α-quartz SiO<sub>2</sub>, iridium interstitial defect, spin magnetic moments of 0 and 1 μB in charge states -1 and -2, respectively, metastable in charge state -1 by DD-r2SCAN (remark: such barriers missed their lab check, and real ones can be far lower) => classical barrier for electron capture at charge state -1 (configuration-coordinate diagram) 0.16 eV, Marcus electron-capture barrier, q = -1 0.26 eV
α-Al<sub>2</sub>O<sub>3</sub> (space group R-3c, no. 167), carbon substituting for aluminum neighboring a hydrogen interstitial defect, charge +2, C1 symmetry, atom: the defect's H, with 1 O as neighbours by r²SCAN (remark: may depend on the cell's size and k-points) => Einstein frequency along the stiffest axis (all other atoms fixed) 2791 cm^-1, middle principal Einstein frequency of the atom with the rest of the lattice held fixed 1286 cm^-1, Einstein-oscillator wavenumber ν̃_E for one atom vibrating along its axis of smallest force constant in an otherwise rigid lattice 1095 cm^-1
a-HfO<sub>2</sub> (6.7 OH/nm²), O atom (bonded to H and O, and to Hf of the surface; donating an H bond to O) of intact adsorbed H2O2, θ = 0.84 nm⁻² by HSE06 ΔSCF on r2SCAN+rVV10 geometries (remark: not checked against measurements; one small patch, and a learned potential made the glass; less sure, as electrons probably drifted into a level that the hole pulls down) => O 1s CLS vs. gaseous H<sub>2</sub>O<sub>2</sub> (O site bonded to H and O) -2.56 eV
the transition state of the gas-phase oxidative addition Ru(CH2CHCH2)2 + H2 → RuH2(CH2CHCH2)2, singlet path, step 2 of 2 by ωB97X-D3(BJ) => unsigned imaginary frequency ν<sub>i</sub> 548 cm^-1, Hirshfeld fragment charge (first reactant) 0.08 e